Compound, System, Method, Remark, Result
amorphous SiO₂ with 4.1×10¹⁴ OH/cm², "reaction O-H* + RuO4 → O-RuO3(OH)* at a full inhibitor layer of (dimethylamino)trimethylsilane (bound by SiMe3(NMe2) + H* → SiC3H9* + C2H7N; 2.8 per nm²), 1.45 nm² supercell", r2SCAN+rVV10, one patch of a glass that a learned potential made; the slab has a lower form, Bader charge of the reacting H atom at the transition state 0.65 e; Bader charge of the reacting Ru atom at the transition state 2.43 e
amorphous HfO2 with 6.7 OH per nm², "reaction OH* + PhPO3H2 → C6H6O3P* + H2O (with further changes of bonds; PhPO3H2 = phenylphosphonic acid), 1.19 nm² cell", r2SCAN+rVV10, one patch of a glass that a learned potential made, Bader charge of the reacting H atom at the transition state 0.65 e
β-Si₃N₄(0001) surface with 6.0 NH₂/nm² and 6.0 NH/nm², "reaction N-H* + MoF6 → N-MoF5* + HF (first ligand exchange), 1.50 nm² surface cell", r2SCAN+rVV10, -, Bader charge of the reacting H atom at the transition state 0.62 e; Bader charge of the reacting Mo atom at the transition state 3.04 e; Bader charge of the reacting F atom at the transition state -0.72 e